Computed values

Co₂NiAgAl₄ (#65) by HSE06 => density of states within about 0.4 eV of the Fermi level 0.304 states/eV per atom
CsTi₅Se₈ (#12), Bi dopant on a Se site (BiSe) (site 3 of 4), on 1 of 16 sublattice sites by BEEF-vdW => density of states within about 0.4 eV of the Fermi level 0.707 states/eV per atom